## Mn3 Pb1 in P6_3/mmc, hexagonal
HSE12s results
calculated band gap: 0.0 eV